DFT results

crystal & case & method & remark & result \\
\hline
aqueous oxidation of the Si-H bond of Si(AsH2)(SiH3)(OH)-H (a cluster model of silicon with arsenic) by H2O2 & 1 M etchant, +3 explicit H2O, multi-step oxidation & PBE0-D3(BJ)/SMD//B3LYP-D4 & this method missed its lab check; the change with temperature is unreliable & base-10 logarithm of the per-bond Eyring rate in s⁻¹ at 80 °C and an etchant concentration of 1 mol L⁻¹ -4.5 \\
aqueous cleavage of the Si-O bond of Si(CH3)3-OSi(OH)3 (a cluster model of a silylated oxide or low-k film) by water (helped by F⁻) & with 3 extra water molecules treated explicitly, 1 mol L⁻¹ etchant, direct pathway involving no adduct & ωB97M-V/C-PCM//B3LYP-D4 & this method missed its lab check; the change with temperature is unreliable & base-10 logarithm of the per-bond Eyring rate in s⁻¹ at 80 °C and an etchant concentration of 1 mol L⁻¹ -5.3 \\
oxidation of the Si–Si bond in the silicon cluster model Si(SiH3)2(OH)-SiH3 by HO2⁻ in aqueous solution & 1 further explicit water, etchant at 1 mol/L, multistep oxidation & PBE0-D3(BJ)/SMD//B3LYP-D4 & this method missed its lab check; the change with temperature is unreliable; with so few waters the separated reactants lie too high, so the etchant seems too reactive & base-10 logarithm of the per-bond Eyring rate in s⁻¹ at 80 °C and an etchant concentration of 1 mol L⁻¹ 7.8 \\
Si–O bond cleavage in Si(OH)2F-OSi(OH)3 (a cluster model of SiO2) by OH⁻ in aqueous solution & explicit solvation by 4 further H2O, 1 mol dm⁻³ etchant, by an associative mechanism & r2SCAN-D4/SMD//B3LYP-D4 & this method missed its lab check; the change with temperature is unreliable & base-10 logarithm of the per-bond Eyring rate in s⁻¹ at 80 °C and an etchant concentration of 1 mol L⁻¹ 7.4 \\
Ti-O bond breaking by HF(aq) plus H3O⁺(aq) in TiO2 modeled as a Ti(OH)2F-OTi(OH)3 cluster & extra explicit H2O: 3, etchant: 1 mol/L, preassociated, pathway: metal binds incoming ligand first & r2SCAN-D4/SMD//B3LYP-D4 & this method missed its lab check; the change with temperature is unreliable; the metal has fewer neighbors than in many solids, so may react far more easily than its film; the metal may hold too few waters; ωB97M-V's barriers on metals are below measured ones; forms with a further bridge, which can be much lower, were left out & log10(k_Eyring/s⁻¹) per bond at 80 °C with 1 mol/L pre-associated etchant 4.5 \\
aqueous cleavage of the Sn-O bond of Sn(OH)3-OGa(OH)2(H2O) (a cluster model of an oxide of In, Ga, Zn or Sn, such as IGZO or ITO) by HF & 3 additional explicit waters, etchant concentration 1 mol/L, via initial coordination of the entering group to the metal & LC-ωPBE-D3(BJ)/SMD//B3LYP-D4 & this method missed its lab check; the change with temperature is unreliable; the metal has fewer neighbors than in many solids, so may react far more easily than its film; the metal may hold too few waters; ωB97M-V's barriers on metals are below measured ones; forms with a further bridge, which can be much lower, were left out & base-10 logarithm of the per-bond Eyring rate in s⁻¹ at 80 °C and an etchant concentration of 1 mol L⁻¹ 4.5 \\
the aqueous cleavage of the Si-Sn bond of Si(OH)3-SnH3 (a cluster model of SiGeSn) by HF & 3 further explicit waters, etchant at 1 mol/L, associative path & LC-ωPBE-D3(BJ)/SMD//B3LYP-D4 & this method missed its lab check; the change with temperature is unreliable & base-10 logarithm of the per-bond Eyring rate in s⁻¹ at 80 °C and an etchant concentration of 1 mol L⁻¹ 3.0 \\
Si-H bond cleavage in Si(GeH3)(SiH3)2-H (a cluster model of SiGe) by F⁻ in aqueous solution & explicit solvation by 3 further H2O, 1 mol dm⁻³ etchant, by an associative mechanism & ωB97M-V/C-PCM//B3LYP-D4 & this method missed its lab check; the change with temperature is unreliable & base-10 logarithm of the per-bond Eyring rate in s⁻¹ at 80 °C and an etchant concentration of 1 mol L⁻¹ -7.9 \\
the aqueous cleavage of the Si-N bond of Si(OH)2-NH in the ring Si(OH)2NH(SiH2NH)2 (a cluster model of silicon nitride) by water & 3 further explicit waters, in pure water, direct path with no adduct & LC-ωPBE-D3(BJ)/SMD//B3LYP-D4 & this method missed its lab check; the change with temperature is unreliable; ωB97M-V's Si-N barriers are far below those from measured etch rates & base-10 logarithm of the per-bond Eyring rate (s⁻¹) in neat water at 80 °C -2.5; base-10 logarithm of the per-bond Eyring rate (s⁻¹) in neat water at 160 °C -1.2 \\
Ge–H cleavage of GeH(GeH3)2-H by HF2⁻ (germanium cluster model, aqueous) & 1 further explicit water, etchant at 1 mol/L, direct path with no adduct & PBE0-D3(BJ)/SMD//B3LYP-D4 & this method missed its lab check; the change with temperature is unreliable; with so few waters the separated reactants lie too high, so the etchant seems too reactive; ωB97M-V's barriers for Ge and SiGe are far above those from measured etch rates & base-10 logarithm of the per-bond Eyring rate in s⁻¹ at 80 °C and an etchant concentration of 1 mol L⁻¹ -8.2 \\
aqueous oxidation of the Si-H bond of Si(SiH3)(PH2)(OH)-H (a cluster model of silicon with phosphorus) by H2O2 & 1 M etchant, +3 explicit H2O, multi-step oxidation & DLPNO-CCSD(T)/CBS//B3LYP-D4 plus ωB97M-V/SMD solvation & this method missed its lab check; the change with temperature is unreliable & base-10 logarithm of the per-bond Eyring rate in s⁻¹ at 80 °C and an etchant concentration of 1 mol L⁻¹ -6.4 \\
aqueous cleavage of the Si-O bond of SiH-O at a corner of the cage Si4O6, whose other corners bear H (a cluster model of hydrogen silsesquioxane) by H3PO4 & explicit solvation by 3 further H2O, 1 mol dm⁻³ etchant, by an associative mechanism & r2SCAN-D4/SMD//B3LYP-D4 & this method missed its lab check; the change with temperature is unreliable & base-10 logarithm of the per-bond Eyring rate in s⁻¹ at 80 °C and an etchant concentration of 1 mol L⁻¹ 6.1; base-10 logarithm of the per-bond Eyring rate in s⁻¹ at 160 °C and an etchant concentration of 1 mol L⁻¹ 5.4 \\
the aqueous cleavage of the Si-O bond of Si(OH)2F-OSi(OH)3 (a cluster model of SiO2) by HCl & 3 further explicit waters, etchant at 1 mol/L, its parts already together, associative path & ωB97M-V/C-PCM//B3LYP-D4 & this method missed its lab check; the change with temperature is unreliable & log10(k_Eyring/s⁻¹) per bond at 80 °C with 1 mol/L pre-associated etchant -0.2 \\
NH3-aided breaking of the Si-Si bond by H2O under aqueous conditions in silicon modeled as the cluster SiH2(SiH3)-SiH3 & explicit solvation by 3 further H2O, 1 mol dm⁻³ etchant, by an associative mechanism & ωB97M-V/C-PCM//B3LYP-D4 & this method missed its lab check; the change with temperature is unreliable & base-10 logarithm of the per-bond Eyring rate in s⁻¹ at 80 °C and an etchant concentration of 1 mol L⁻¹ -2.0 \\
the aqueous cleavage of the Si-O bond of Si(NHSiH3)2(OH)-OSiH3 (a cluster model of silicon oxynitride) by water (helped by H3PO4) & 3 further explicit waters, etchant at 1 mol/L, associative path & r2SCAN-D4/SMD//B3LYP-D4 & this method missed its lab check; the change with temperature is unreliable & base-10 logarithm of the per-bond Eyring rate in s⁻¹ at 80 °C and an etchant concentration of 1 mol L⁻¹ 1.8; base-10 logarithm of the per-bond Eyring rate in s⁻¹ at 160 °C and an etchant concentration of 1 mol L⁻¹ 1.8 \\
Sn–O bond scission in aqueous Sn(OH)3-OSn(OH)3, a molecular model of SnO2, by H2O with the aid of NH3 & hydrolysis reaction, 3 additional explicit waters, etchant concentration 1 mol/L & ωB97M-V/C-PCM//B3LYP-D4 & this method missed its lab check; the change with temperature is unreliable; the metal has fewer neighbors than in many solids, so may react far more easily than its film; the metal may hold too few waters; ωB97M-V's barriers on metals are below measured ones; forms with a further bridge, which can be much lower, were left out & base-10 logarithm of the per-bond Eyring rate in s⁻¹ at 80 °C and an etchant concentration of 1 mol L⁻¹ 7.1 \\
combined attack of HF(aq) and H3O⁺(aq) that cleaves the Si–N bond in silicon nitride modeled as the cluster Si(NH2)3-NHSi(NH2)3 & explicit solvation by 3 extra waters, 1 molar etchant in preassociated form, associative channel & r2SCAN-D4/SMD//B3LYP-D4 & this method missed its lab check; the change with temperature is unreliable; probably overstates the barrier, as another protonated group would leave first; ωB97M-V's Si-N barriers are far below those from measured etch rates & log10(k_Eyring/s⁻¹) per bond at 80 °C with 1 mol/L pre-associated etchant 5.0 \\
the aqueous cleavage of the Si-Si bond of Si(OH)F2-SiH3 (a cluster model of silicon) by OH⁻ & 3 further explicit waters, etchant at 1 mol/L, associative path & LC-ωPBE-D3(BJ)/SMD//B3LYP-D4 & this method missed its lab check; the change with temperature is unreliable & base-10 logarithm of the per-bond Eyring rate in s⁻¹ at 80 °C and an etchant concentration of 1 mol L⁻¹ 3.3 \\
the aqueous cleavage of the Ga-O bond of Ga(OH)2(H2O)-OGa(OH)2(H2O) (a cluster model of Ga2O3) by HF with H3O⁺ & 3 further explicit waters, etchant at 1 mol/L, its parts already together, a path on which the metal first binds the new group & r2SCAN-D4/SMD//B3LYP-D4 & this method missed its lab check; the change with temperature is unreliable; the metal has fewer neighbors than in many solids, so may react far more easily than its film; the metal may hold too few waters; ωB97M-V's barriers on metals are below measured ones; forms with a further bridge, which can be much lower, were left out & log10(k_Eyring/s⁻¹) per bond at 80 °C with 1 mol/L pre-associated etchant 5.6 \\
Si-O bond breaking by F⁻ in the water-solvated Si(CH3)2F-OSiH3 cluster model of a low-dielectric-constant organosilicate & explicit solvation by 3 further H2O, 1 mol dm⁻³ etchant, by an associative mechanism & r2SCAN-D4/SMD//B3LYP-D4 & this method missed its lab check; the change with temperature is unreliable & base-10 logarithm of the per-bond Eyring rate in s⁻¹ at 80 °C and an etchant concentration of 1 mol L⁻¹ 1.7 \\
Ge–Sn oxidation by HO2⁻(aq) in GeSn modeled as the GeH3-SnH3 cluster & 3 additional explicit water molecules, 1 M etchant, single-step oxidation & PBE0-D3(BJ)/SMD//B3LYP-D4 & this method missed its lab check; the change with temperature is unreliable & base-10 logarithm of the per-bond Eyring rate in s⁻¹ at 80 °C and an etchant concentration of 1 mol L⁻¹ -2.8 \\
Si–Ge bond cleavage in Si(GeH3)(OH)2-GeH3 (a cluster model of SiGe) by HF2⁻ in aqueous solution & explicit solvation by 3 further H2O, 1 mol dm⁻³ etchant, by an associative mechanism & r2SCAN-D4/SMD//B3LYP-D4 & this method missed its lab check; the change with temperature is unreliable; ωB97M-V's barriers for Ge and SiGe are far above those from measured etch rates & base-10 logarithm of the per-bond Eyring rate in s⁻¹ at 80 °C and an etchant concentration of 1 mol L⁻¹ 4.2 \\
the aqueous cleavage of the Si-O bond of Si(OH)F2-OSiH3 (a cluster model of SiO2) by HF2⁻ & 1 further explicit water, etchant at 1 mol/L, associative path & PBE0-D3(BJ)/SMD//B3LYP-D4 & this method missed its lab check; the change with temperature is unreliable; with so few waters the separated reactants lie too high, so the etchant seems too reactive & base-10 logarithm of the per-bond Eyring rate in s⁻¹ at 80 °C and an etchant concentration of 1 mol L⁻¹ 6.3 \\
oxidation of the Ge-Si bond in the SiGe cluster model Ge(GeH3)2(OH)-SiH3 by aqueous peracetic acid & 1 M etchant, +3 explicit H2O, multi-step oxidation & PBE0-D3(BJ)/SMD//B3LYP-D4 & this method missed its lab check; the change with temperature is unreliable; the vibrations don't confirm a saddle; ωB97M-V's barriers for Ge and SiGe are far above those from measured etch rates & base-10 logarithm of the per-bond Eyring rate in s⁻¹ at 80 °C and an etchant concentration of 1 mol L⁻¹ 0.6 \\
aqueous-phase Si–O bond scission in the SiO2 cluster model Si(OSiH3)3-OH by HF in the presence of HCl & explicit solvation by 3 extra waters, 1 molar etchant in preassociated form, associative channel & ωB97M-V/C-PCM//B3LYP-D4 & this method missed its lab check; the change with temperature is unreliable & log10(k_Eyring/s⁻¹) per bond at 80 °C with 1 mol/L pre-associated etchant 0.5 \\
aqueous cleavage of the Si-N bond of Si(NH2)2(OH)-NHSiH3 (a cluster model of silicon nitride) by NH2OH (by its O) & explicit solvation by 3 further H2O, 1 mol dm⁻³ etchant, by an associative mechanism & LC-ωPBE-D3(BJ)/SMD//B3LYP-D4 & this method missed its lab check; the change with temperature is unreliable; probably overstates the barrier, as another protonated group would leave first; ωB97M-V's Si-N barriers are far below those from measured etch rates & base-10 logarithm of the per-bond Eyring rate in s⁻¹ at 80 °C and an etchant concentration of 1 mol L⁻¹ 3.1 \\
the aqueous cleavage of the Si-O bond of Si(OSiH3)F2-OSiH3 (a cluster model of SiO2) by HF2⁻ & 3 further explicit waters, etchant at 1 mol/L, associative path & DLPNO-CCSD(T)/CBS//B3LYP-D4 plus ωB97M-V/SMD solvation & this method missed its lab check; the change with temperature is unreliable & base-10 logarithm of the per-bond Eyring rate in s⁻¹ at 80 °C and an etchant concentration of 1 mol L⁻¹ 5.5 \\
Si-Si cleavage step in aqueous HF2⁻ etching of the silicon beneath the native oxide (modeled with the Si(OSiH3)(SiH3)2-SiH3 cluster) & with 3 extra water molecules treated explicitly, 1 mol L⁻¹ etchant, direct pathway involving no adduct & r2SCAN-D4/SMD//B3LYP-D4 & this method missed its lab check; the change with temperature is unreliable; B3LYP-D4 and ωB97M-V disagree, so the saddle may be misplaced; a lower path may exist & base-10 logarithm of the per-bond Eyring rate in s⁻¹ at 80 °C and an etchant concentration of 1 mol L⁻¹ -3.1 \\
the aqueous cleavage of the Si-N bond of Si(NHSiH3)(NH2)2-NHSiH3 (a cluster model of silicon nitride) by acid hydrolysis with H3O⁺ & 3 further explicit waters, etchant at 1 mol/L, associative path & PBE0-D3(BJ)/SMD//B3LYP-D4 & this method missed its lab check; the change with temperature is unreliable; probably overstates the barrier, as another protonated group would leave first; ωB97M-V's Si-N barriers are far below those from measured etch rates & base-10 logarithm of the per-bond Eyring rate in s⁻¹ at 80 °C and an etchant concentration of 1 mol L⁻¹ 3.7; base-10 logarithm of the per-bond Eyring rate in s⁻¹ at 160 °C and an etchant concentration of 1 mol L⁻¹ 5.1 \\
aqueous Si-O bond rupture in the Si(NH2)(OH)2-OSiH3 cluster model of Si oxynitride with HF2⁻ as the etching species & explicit solvation by 3 further H2O, 1 mol dm⁻³ etchant, by an associative mechanism & DLPNO-CCSD(T)/CBS//B3LYP-D4 plus ωB97M-V/SMD solvation & this method missed its lab check; the change with temperature is unreliable; probably overstates the barrier, as another protonated group would leave first & base-10 logarithm of the per-bond Eyring rate in s⁻¹ at 80 °C and an etchant concentration of 1 mol L⁻¹ 3.5 \\
splitting of the silicon–hydrogen bond of SiH(GeH3)F–H (a cluster mimicking SiGe) by solvent water & model with 3 extra explicit waters, reacting associatively in pure water & PBE0-D3(BJ)/SMD//B3LYP-D4 & this method missed its lab check; the change with temperature is unreliable & base-10 logarithm of the per-bond Eyring rate (s⁻¹) in neat water at 80 °C 2.1; base-10 logarithm of the per-bond Eyring rate (s⁻¹) in neat water at 160 °C 2.8 \\
aqueous cleavage of the Si-B bond of SiH2(OH)-BH3⁻ (a cluster model of boron-doped silicon) by water & 3 additional explicit water molecules, pure water, direct pathway without an adduct & r2SCAN-D4/SMD//B3LYP-D4 & this method missed its lab check; the change with temperature is unreliable & base-10 logarithm of the per-bond Eyring rate (s⁻¹) in neat water at 80 °C -5.9; base-10 logarithm of the per-bond Eyring rate (s⁻¹) in neat water at 160 °C -3.9 \\